Computed values

Crystal; Symmetry; System; Method; Remark; Highest-frequency Γ mode without LO–TO splitting [cm-1]
TaGa3; I4/mmm; +1% biaxial strain in the (001) plane; GGA-PBE; without LO-TO splitting; 202